First-principles data

Formula; Symmetry; System; Theory; Surface energy [J/m²]
HfAl; Pnma; (100)-oriented surface; r2SCAN meta-GGA; 2.0
Ba₂₄Sr₁₁MgO₃₆; Pm; (100)-oriented surface; r2SCAN meta-GGA; 0.5
NaFe2As2; I4/mmm; (001) surface; r2SCAN meta-GGA; 0.3
LiRu₂O₆; P4₂/mnm; (213)-oriented surface; r2SCAN meta-GGA; 0.8
IrBe4Al; F-43m; (111) surface; r2SCAN meta-GGA; 2.3
AsTeSe; C2/m; (20-1) surface; r2SCAN+rVV10; 0.2
Cu6Sn5; C2/c; (001) surface; r2SCAN meta-GGA; 0.9
Y₃Cu₄Ge₄; Immm; (114)-oriented surface; r2SCAN meta-GGA; 1.4